At the HSE06 on r²SCAN geometries level, a Ga atom (with a share of the trapped electrons; neighbours O at 1.96, 1.97 and 1.97 Å; nearest metal Zn at 2.66 Å; 1.22 Å from the defect) at an O vacancy (charge 0; the missing O was bonded to 2 Ga and 2 Zn; nearest metals Ga at 1.2 Å, Zn at 1.8 Å, Zn at 1.9 Å, Ga at 2.6 Å and Ga at 2.9 Å) in a-InGaZnO4 at a low density of 5.53 g/cm³ (remark: such values missed their lab check; a learned potential made the glass) shows a nuclear quadrupole coupling constant C_Q of ⁷¹Ga of 17.0 MHz and a quadrupole asymmetry parameter η of 0.71.